Simulation summary

Formula  Space group  System  Functional  Remark  top zone-centre optical mode [cm^-1]
Pd₈CoFe₂  C2/m, #12  -  EAM (force field)  without LO-TO splitting  230
Ni₂HfAs₂  I4/mmm, #139  -  PET-OMat-S (machine-learned potential)  without LO-TO splitting  287
BiHgNaCs  R3m, #160  -  PET-OMat-S (machine-learned potential)  without LO-TO splitting  160
Al₄Co₈WNb₃  Pm3̄m, #221  -  MACE-MPA-0 (machine-learned potential)  without LO-TO splitting  337
C₄F₆  R3̄m, #166  biaxially strained by +3% in the (0001) plane  rVV10  without LO-TO splitting  2316
NaTl₂SbO₄  I4̄, #82  -  PBEsol  without LO-TO splitting  702
InPd₃  Fm3̄m, #225  -  PBEsol  without LO-TO splitting  191
Li₆PO₅I  F4̄3m, #216  -  LDA  without LO-TO splitting  1021
Ga₂CuIr₂CrZr₂  P4̄m2, #115  -  MACE-MPA-0 (machine-learned potential)  without LO-TO splitting  222
CoPt₄Fe₅  Pmmm, #47  -  MACE-MPA-0 (machine-learned potential)  without LO-TO splitting  210
C₄H₂N₂O₄  P2₁/c, #14  at p = 6 GPa  SevenNet-0+D3(BJ) (machine-learned potential)  without LO-TO splitting  2978
HgN₂  C2/m, #12  -  PBEsol  without LO-TO splitting  2343
Ni₂CoPdB₄  Pm, #6  -  PET-OMat-S (machine-learned potential)  without LO-TO splitting  761
Cs2Rb2Au2PAs  Pm  -  PET-OMat-S (machine-learned potential)  without LO-TO splitting  279
CuNa₄Br₅  R3m, #160  -  PET-MAD-S 1.6 (machine-learned potential)  without LO-TO splitting  232
In2AsB2P5  I-4m2  -  PBEsol  without LO-TO splitting  685